Calculated properties

B2 RuAl by PBE → energy of formation -0.64 eV/atom; vs expt.: formation enthalpy -120 kJ/mol, or -0.64 eV/atom
As2Se3 in P21/c, sheet, 1 layer by PBE+D3 → energy of formation 0.02 eV/atom
ordered Sn0.25Ge0.5Si0.25O2 in #3 by r²SCAN (remark: doubtful: it includes the strain energy of another functional's geometry) → energy of formation -2.03 eV/atom
Cu2NiO4 in Imma by PBEsol (remark: doubtful: it includes the strain energy of another functional's geometry) → energy of formation -0.69 eV/atom